Calculated properties

We ran DD-PBE0 on HSE06 geometries on Fe in an interstitial position (Fe_i) in zinc-blende GaAs [F-43m, cubic] (charge +2, spin 2, about C3v symmetry, nucleus: As with 4 Ga at 2.43 to 2.46 Å, 4.7 Å from the atom with the most spin, mean of 3 alike) and found that its eQV_zz/h at the ⁷⁵As nucleus is 18.4 MHz and its site spin magnetisation (Voronoi-cell integration) is 0.012 electrons.